Calculated properties

We ran r²SCAN+rVV10 on the etch step *ZnBr + HBr(g) → *ZnBr-Br + H (on 1 S), where Br is shared with Zn (HBr splitting its H-Br bond; once the site has reacted with 1 HBr) on bare ZnS(110) (zinc-blende phase) (1.22 nm² supercell) (remark: the saddle covers only a later part of the step) and found that its zinc-bromine distance in the transition-state geometry, for the bond that forms is 3.03 angstrom, its r(Br-H) at the TS, bond broken is 2.84 angstrom and its ω_imag at the TS, lower bound on its absolute value is 76 cm⁻¹.